Task: estimate the r²SCAN result for Zr4N3S (space group No. 194).
Answer: shear modulus 131 GPa, Young's modulus 329 GPa, Poisson ratio 0.25, density 6.79 g/cm³, hydrostatic bulk modulus 219 GPa and universal anisotropy index 0.14

Task: estimate the r2SCAN+U result for TbFe3(BO3)4 (space group P3121) (remark: 4f levels left out).
Answer: theoretical band gap 2.69 eV

Q: What does r2SCAN+U give for SrCeI4 (space group No. 15)?
A: The largest spin moment within a sphere is 1.39 μB.

Q: What does r²SCAN give for Ag3SeF (space group P21/c)?
A: The energy of formation is -0.57 eV/atom.